Simulation summary

alpha-alumina, Hf_Al-V_O associate by HSE06 → E_bind (positive = bound) for EF at the VBM -1.10 eV, E_bind (positive = bound) for EF at midgap 0.53 eV, E_bind (positive = bound) for neutral defects 1.85 eV
Cs2Sn(NH2)6 in P-3, Eu_Sn, in equilibrium with the phases into which the crystal would decompose by r²SCAN+rVV10 with HSE06 band edges (remark: further charges may be stable) → ΔEf(q = 0) with the Fermi energy at the VBM 1.53 eV, ΔEf(q = -1) with the Fermi energy at the VBM 3.15 eV, ΔEf(q = -2) with the Fermi energy at the VBM 7.33 eV
Hf3GeO8 in P-43m, Ge_i by r²SCAN with HSE06 band edges → (+2/+4) level relative to the valence band maximum 3.20 eV, (+2/+4) level's depth below the conduction band minimum 2.90 eV, (0/+2) level relative to the valence band maximum 3.64 eV, (0/+2) level's depth below the conduction band minimum 2.46 eV, (-1/0) level relative to the valence band maximum 3.99 eV, (-1/0) level's depth below the conduction band minimum 2.12 eV
barium titanate (BaTiO3) in C222_1, H_i, in the growth that favours it most by r²SCAN with HSE06 band edges (remark: further charges may be stable) → formation energy with the Fermi level at midgap -0.13 eV
CuAuSe4 in P21/m, F on Se's site, site 2e at 0.65 0.25 0.07 by r²SCAN with HSE06 band edges → (0/+1) level relative to the valence band maximum 0.47 eV, (0/+1) level's depth below the conduction band minimum 0.02 eV
SrCrO4 in I41/a, Y on Sr's site by r²SCAN with HSE06 band edges (remark: further charges may be stable) → emission FWHM at 300 K for hole capture in charge state 0 0.64 eV
NiIn2S4 in Imma, (110) surface, ending in half a plane of In over S, from the bulk band edges by HSE06 → EA 3.95 eV
Cd3Te2Se in Cc, Se_Cd, site 4a at 0.0 0.24 0.52, in the growth that favours it most by r²SCAN+rVV10 with HSE06 band edges (remark: further charges may be stable) → ΔEf(q = +2) with the Fermi energy at the VBM 1.65 eV, ΔEf(q = +1) with the Fermi energy at the VBM 1.68 eV, ΔEf(q = 0) with the Fermi energy at the VBM 1.93 eV, ΔEf(q = -1) with the Fermi energy at the VBM 3.23 eV, ΔEf(q = -2) with the Fermi energy at the VBM 4.44 eV
CuMnCl4 in P2/m by r²SCAN+U+rVV10 → E_exf 13.2 meV Å⁻², exfoliation energy 49 meV per atom, exfoliation energy from a more stable stacking 14.0 meV Å⁻², single-layer electronic density of states at the Fermi energy 0.42 per eV per atom
MgGe2O5 in P-1, Dy_Mg by HSE06 (remark: further charges may be stable; 4f levels left out) → (0/+1) level relative to the valence band maximum 4.63 eV, (0/+1) level's depth below the conduction band minimum 0.03 eV
strontium yttrium niobate (Sr2YNbO6) in P2_1/c, V_Nb^{0}, Nb-rich by r²SCAN → E_form 16.83 eV
Sr7GeN6 in Pbcn, La_Sr, site 8d at 0.2 0.39 0.12 by HSE06 → (0/+1) level relative to the valence band maximum 2.14 eV, (0/+1) level's depth below the conduction band minimum 0.01 eV
ordered Ta0.5Nb0.5O2 in C2/m, (100) slab, outermost layer O, subsurface Nb, from the bulk band edges by HSE06 → ionization potential 4.54 eV
spinel zinc indium sulfide, (211) slab, outermost layer half a layer of InS2, subsurface ZnInS2 by r²SCAN → Δz of surface In (positive away from the slab center) -1.93 Å, Δz of surface S (positive away from the slab center) 0.37 Å
m-hafnium oxide, Au_Hf by DD-RSH-CAM → zero-phonon line (ZPL) for hole capture at q = -2 3.66 eV, relaxation energy for hole capture in charge state -2 1.38 eV, average phonon energy ⟨ħω⟩ for hole trapping at a defect of charge -2 64 meV, Huang–Rhys factor (lower bound) for hole capture in the -2 charge state 21.6, classical hole capture barrier (q = -2) 0.94 eV, emission peak energy for radiative hole capture in charge state -2 2.28 eV
ordered W0.875Mo0.125 in Im-3m, (110) slab, outermost layer 4 W, subsurface W3Mo by r²SCAN → electron work function 4.87 eV
P2TeS8 in C2/m by r²SCAN+rVV10 → calculated min. direct gap 1.04 eV, bandgap calculated with spin–orbit coupling (SOC) 0.99 eV
La2MgO4 in I4/mmm, (101) slab, outermost layer half a layer of MgO, subsurface O, from the bulk band edges by r²SCAN → EA 2.19 eV
Zn2Si2AsP3 in C2, Al_Zn, in the growth that favours it most by r²SCAN with HSE06 band edges → formation energy with the Fermi level at midgap 0.27 eV
bismuth dioxide (BiO2) in C2/c, V_O, site 8f at 0.09 0.08 0.98 by HSE06 (remark: further charges may be stable) → (0/+2) level relative to the valence band maximum 1.38 eV, (0/+2) level's depth below the conduction band minimum 0.97 eV, (-2/0) level relative to the valence band maximum 2.07 eV, (-2/0) level's depth below the conduction band minimum 0.28 eV
BaSn5 in P6/mmm, (10-10) slab, outermost layer 2 Sn, subsurface 2 Sn by r²SCAN → electron work function 4.22 eV
MgAs4 in P41212, S on As's site, site 8b at 0.02 0.9 0.13, in the growth that favours it most by r²SCAN with HSE06 band edges → formation energy with the Fermi level at midgap 1.75 eV
Sr3Co(CN)3 in P63/m, interstitial H, in the growth that favours it most by r²SCAN with HSE06 band edges (remark: further charges may be stable) → ΔEf(q = +1) with the Fermi energy at the VBM -0.33 eV, ΔEf(q = -1) with the Fermi energy at the VBM 1.89 eV
B-tantalum pentoxide in C2/c, (100) slab, outermost layer O, subsurface Ta, from the bulk band edges by r²SCAN → EA 4.44 eV; vs experiment: Ta2O5 (phase not stated): electron affinity 3.3 eV